| Formula | Space group | Functional | Result | experiment |
|---|---|---|---|---|
| chalcopyrite copper gallium ditelluride | - | PBE0 | calculated band gap 1.9 eV | band gap 1.23 eV (chalcopyrite) |
| SnSi$_3$O$_8$ | Immm | GGA-PBEsol | mean electron mass 0.36 electron masses | - |